Calculated properties

Calculations on Ba2HfSnO6 (Fm-3m) with QSGW yield a lowest direct quasiparticle bandgap at the QSGW level of 7.31 eV.

With QSGW, we obtain for monoclinic Hg2Zn2TeSe3 (C2) a lowest direct quasiparticle bandgap at the QSGW level of 1.30 eV.

Calculations on orthorhombic Y2Se3 (Immm) with QSGW yield a lowest direct quasiparticle bandgap at the QSGW level of 3.64 eV.

With QSGW, we obtain for MgSnP2 (I-42d) a lowest direct quasiparticle bandgap at the QSGW level of 2.51 eV.